Task: estimate the HSE06 hybrid DFT result for ScZrRuAu [P4mm] (on the lattice of ScZrRuRh).
Answer: density of states within about 0.2 eV of the Fermi level 0.470 states/eV per atom

Task: estimate the DFT (PBEsol) result for TiWCr2 [Fm-3m, #225].
Answer: formation energy -0.03 eV/atom

Task: estimate the r2SCAN meta-GGA result for TiNiAl2 [Cmcm].
Answer: density 4.659 g/cm³, mean distance to the nearest neighbour 2.384 Å, lattice constant a 3.961 Å, lattice constant b 9.239 Å, lattice constant c 6.254 Å and mean distance from the Ti site to its 13 nearest neighbours 2.894 Å

Q: What does PET-OMAD-S (machine-learned potential) give for Pb2Si3 [R-3m, #166]?
A: The elastic constant C44 is 19.08 GPa, the Poisson's ratio (Hill average) is 0.297, the longitudinal speed of sound in a polycrystal is 3.710 km/s, the transverse speed of sound in a polycrystal is 1.993 km/s and the elastic Debye temperature is 219.8 K.

Task: estimate the PET-OMAD-S (machine-learned potential) result for TiWSi2C4 [P3m1] (remark: without LO-TO splitting).
Answer: highest zone-center phonon frequency 788 cm-1

Task: estimate the SG4 result for L12 Pd3Sn [Pm-3m].
Answer: lowest optical phonon at the zone centre (negative if imaginary) 117.9 cm⁻¹

Q: What does DFT (PBEsol) give for NbNi3Al4 [Pm, #6]?
A: The lowest optical phonon at the zone centre (negative if imaginary) is 65.42 cm⁻¹.

Task: estimate the DFT (PBEsol) result for Cu2CdSnSSe3 [Cm, #8].
Answer: formation energy -0.36 eV/atom